First-principles data

| Crystal | Symmetry | System | Functional | Remark | Result |
|---|---|---|---|---|---|
| Si-Si bond oxidation by H2O2 in water (silicon cluster model SiH2(OH)-SiF3) | - | with 3 extra water molecules treated explicitly, 1 mol L⁻¹ etchant, oxidation via a multistep mechanism | r²SCAN-D4/SMD//B3LYP-D4 | this method missed its lab check | ΔG‡ at 25 °C (maximum rise in G from the reactants or any prior minimum) 17.3 kJ mol⁻¹; log10 of the Eyring rate constant per bond (s⁻¹) at 25 °C and 1 M etchant 9.8 |
| MoP | #187 | substrate-free layer, 1.12 nm thick, parallel to the (10-10) plane, 8 atomic layers thick, inequivalent surfaces, P-terminated top covered by an ordered fluorine overlayer at 9.7 atoms nm⁻² | RPBE on rescaled r²SCAN geometries | not checked against measurements | energy of adsorption per fluorine atom from 1/2 F2, negative when bound, neglecting zero-point vibrations -2.97 eV |
| isolated Mo⁰–Xe⁰ atom pair | - | lowest-energy electronic state found | scalar-relativistic r²SCAN | - | ε_HOMO(R = 1.4 Å) -4.31 eV; ε_HOMO(R = 1.5 Å) -4.62 eV; ε_HOMO(R = 1.6 Å) -4.37 eV; ε_HOMO(R = 1.8 Å) -3.83 eV; ε_HOMO(R = 2 Å) -3.44 eV; ε_HOMO(R = 2.2 Å) -3.02 eV |
| aqueous cleavage of the Si-O bond of Si(OH)-O at a corner of the cube Si8O12, whose other corners bear H (a cluster model of SiO2) by H3PO4 | - | 1 M etchant, 3 more waters treated explicitly, associative channel | r²SCAN-D4/SMD//B3LYP-D4 | this method missed its lab check | ΔG‡ at 25 °C (maximum rise in G from the reactants or any prior minimum) 73.7 kJ mol⁻¹; log10 of the Eyring rate constant per bond (s⁻¹) at 25 °C and 1 M etchant -0.1 |
| solid Zr(C13H15)(C7H7) (C13H15 has SMILES CC(C)(C)[c-]1ccc2ccccc21, C7H7 has SMILES C1=CC=C[CH-]C=C1) | - | molecular crystal, space group P21/c, 4 formula units per primitive cell | rev-vdW-DF2 | - | dens. 1.492 g/cc; lattice parameter along the unique axis 11.282 Å |
| 2H-WS2 | P63/mmc | Ta on W's site, with the pure elements as reservoirs | rev-vdW-DF2 with HSE06 band edges | not checked against measurements | midgap formation energy -1.30 eV; favored charge state for the Fermi level at the gap center -1 e |
| gas-phase reaction SiCl3(NEt2) → SiCl3(NHEt) + C2H4 | - | - | transition-state theory on ωB97M-V//PBE0-D3(BJ) | not checked against measurements | log10 of the high-pressure-limit unimolecular rate constant k∞ in s⁻¹ at 200 °C -20.7; log10 of the high-pressure-limit unimolecular rate constant k∞ in s⁻¹ at 300 °C -14.7; log10 of the high-pressure-limit unimolecular rate constant k∞ in s⁻¹ at 400 °C -10.4 |
| cleavage of the Si–Si bond in the Si cluster model SiH2(OH)-SiH2F by aqueous OH⁻ | - | 1 M etchant, 3 more waters treated explicitly, associative channel | r²SCAN-D4/SMD//B3LYP-D4 | this method missed its lab check | ΔG‡ at 25 °C (maximum rise in G from the reactants or any prior minimum) 45.6 kJ mol⁻¹; log10 of the Eyring rate constant per bond (s⁻¹) at 25 °C and 1 M etchant 4.8 |
| reaction of the H2F3⁻ anion with SiF3–OSiH3 (model compound for SiO2) that cleaves the Si–O linkage in water | - | 1 M etchant, 3 more waters treated explicitly, associative channel | ωB97M-V/C-PCM//B3LYP-D4 | this method missed its lab check | ΔG‡ at 25 °C (maximum rise in G from the reactants or any prior minimum) 34.3 kJ mol⁻¹; log10 of the Eyring rate constant per bond (s⁻¹) at 25 °C and 1 M etchant 6.8 |
| Cu | #225 | (11 -1 1) surface plane, miscut from (100), without reconstruction | LDA on rescaled PBEsol geometries | not checked against measurements | WF 4.86 eV |
| a free-standing (010) film of 4 cation layers cut from polar orthorhombic (Pca21) Hf0.5Zr0.5O2 | - | polar axis c, Hf and Zr in alternate planes, in-plane lattice relaxed, with areas as cut, bare | one-shot HSE06 on r²SCAN+rVV10 orbitals and geometries | not checked against measurements | E_surf (mean of both faces) 1.78 J m⁻²; energy with respect to the bulk monoclinic (P21/c) phase 804.0 meV per cation; ΔE_bulk of the parent phase relative to the m-phase (P21/c) 66.1 meV per cation |
| SrZn5 | #62 | r2SCAN-optimized geometry with lattice parameters b < c < a | r²SCAN+SOC | - | ballistic conductance per unit area across the (111) plane 0.383 ×10¹⁵ S/m² |
| SiO2(101) surface in the α-cristobalite phase with a silanol number of 4.9 OH/nm² (single silanols) | - | etch step (*O)2ZrF2 + H2O(g) → (*O)ZrF2(OH)···*OH (H2O adding across the Zr-O back bond; once the site has reacted with 1 HF; Zr in place of the reacting Si atom; the site also has a dative bond to *OH), 1.63 nm² surface cell | r²SCAN+rVV10 | this method missed its lab check on barriers | E_act (adsorbed reactants → TS) 0.79 eV; energy of the transition state with respect to the infinitely separated reactants -0.21 eV; reverse barrier 0.04 eV |
| gas-phase dissociative ionization e⁻ + SnMe2(NH2) → SnMe(NH2) + CH3⁺ + 2 e⁻ | - | - | ωB97M-V//ωB97X-D3(BJ) | not checked against measurements | thermodynamic threshold (T = 0 K) 10.97 eV |
| SiH3(NEt2) adsorbed on hydroxylated monoclinic ZrO2(-111), with 4.5 bridging OH per nm² | - | coverage 0.75 per nm², intact | RPBE-D3//r²SCAN+rVV10 | not checked against measurements; a bond of the surface opens | Ead (negative values indicate attraction to the surface) -1.47 eV |
| unsupported 6-cation-layer (101) slab cleaved from ferroelectric o-HfO2 (Pca21) | - | polar axis along c, clean surfaces | one-shot HSE06 on r²SCAN+rVV10 orbitals and geometries | this method missed its lab check; it may have no barrier to the lower form; only metastable; the k-mesh can miss a band edge | IP (bulk VBM, P⁺ surface) 6.44 eV; ionization energy from the bulk VBM at the negative polar surface 8.53 eV |
| the gas-phase reaction GeCl3(OH) → GeCl2(OH) + Cl | - | - | a collision-limit estimate on ωB97M(2)//PBE0-D3(BJ) | not checked against measurements | log10 k∞ (s⁻¹), upper bound, 200 °C -24.9; log10 k∞ (s⁻¹), upper bound, 300 °C -17.5; log10 k∞ (s⁻¹), upper bound, 400 °C -12.4 |
| O-loss channel forming Ta(NH2)3⁻ in DEA to gaseous TaO(NH2)3 | - | - | PBE0-D3(BJ)//ωB97X-D3(BJ) | not checked against measurements | thermodynamic threshold (T = 0 K) 8.30 eV |
| pristine NiAl(110) | - | C atom (bonded to H, N and C; one of 2 alike) of intact adsorbed pyridine, adsorption density 1.08 nm⁻² | r²SCAN ΔSCF on r²SCAN+rVV10 geometries | not checked against measurements | core-level C 1s binding-energy shift (relative to C bonded to H, N and C in gaseous pyridine, after adding the adsorbate-free surface's work function) -1.19 eV; initial-state part of the C 1s shift (relative to C bonded to H, N and C in gaseous pyridine, after adding the adsorbate-free surface's work function) 1.94 eV; final-state (screening) part of the C 1s shift (relative to C bonded to H, N and C in gaseous pyridine, after adding the adsorbate-free surface's work function) -3.13 eV |
| Sc/Ta co-doped orthorhombic Pbcn Hf0.5Zr0.5O2 with 3.12% Sc and 3.12% Ta on the cation sites | - | fully relaxed Hf15Zr15ScTaO64 supercell, one special quasi-random structure | HSE06 on r²SCAN+rVV10 geometries | not checked against measurements | E_HOMO − E_HOMO(polar Pca2_1 phase), anion-aligned -0.40 eV; CBO with respect to the polar Pca21 phase, aligned at the anions 0.16 eV |
| Os | #194 | Hf_Os at the (0001) I2 stacking fault | DFT-r2SCAN | this method missed its lab check | change in fault energy per 1% of sites, estimated for a dilute random solid solution -31.0 mJ/m² |
| Pd | #225 | N in an interstitial position, P_N2 = 1 bar, solid solution only, compounds not considered | PBEsol on rescaled r²SCAN geometries | the same calculation in r2SCAN missed its lab check on heats of solution; run without spin, though r2SCAN would give the crystal moments | log10 of the nitrogen solubility (atoms per host atom) at 100 °C -19.1; log10 of the nitrogen solubility (atoms per host atom) at 400 °C -12.5; log10 of the nitrogen solubility (atoms per host atom) at 800 °C -9.3 |
| InGaZnO4 (amorphous, low density, 5.53 g/cm³) | - | O atom (bonded to 3 In and 1 Zn; to 3 In without the defect; 3.51 Å from the defect) at interstitial H (charge +1; as a hydroxyl; nearest metals Zn at 2.6 Å, In at 2.7 Å, In at 2.8 Å, Ga at 3.2 Å and Ga at 3.2 Å) | LAK on r²SCAN geometries | such values missed their lab check; a learned potential made the glass; includes a lasting rearrangement of the glass | NQCC C_Q for ¹⁷O 1.85 MHz |
| amorphous WO3 with 4.1 OH/nm² (model of the native oxide on W) | - | reaction hexyne → C6H9* + H* (by C-H scission; hexyne = 3-hexyne), 1.46 nm² supercell | optB88-vdW//r²SCAN+rVV10 | r2SCAN+rVV10 missed its lab check on barriers; a lower path may exist; a spin crossing wasn't calculated; its electronic state is in doubt; one patch of a glass that a learned potential made | surface reaction barrier starting from the adsorbed state 2.01 eV; energy of the transition state with respect to the separated reactants 0.97 eV |